With BEEF-vdW, we obtain for As incorporated on the Se sublattice in tetragonal Cu$_2$PdGeSe$_4$ [I$\bar{4}$2m] (1-in-16 replacement) (remark: doubtful: it includes the strain energy of another functional's geometry) an energy of substitution of 0.51 eV.

Calculations on a neutral Ge antisite on the Rh site (11-fold site) in hexagonal ZrRh$_3$Ge$_2$ [P6$_3$/mmc] (36-atom simulation cell) with mBEEF yield a DOS within ~0.4 eV of E$_F$ of 0.396 states/eV per atom.